| Compound | Space group | Theory | Optical absorption per unit volume of a small spherical particle in water between 400 and 700 nm [μm²/μm³] | Optical absorption per unit volume of a small spherical particle in water between 700 and 1350 nm [μm²/μm³] |
|---|---|---|---|---|
| Mg₆Ir₁₁B₆ | #47 | r2SCAN | 15 | 5.7 |